First-principles data

formula & space group & case & functional & defect formation energy [eV] \\
\hline
Ti3Se5 & P-1 & neutral Ti vacancy (site 3 of 4), 32-atom cell, Ti-rich & PET-MAD-S 1.6 (machine-learned potential) & 3.45 \\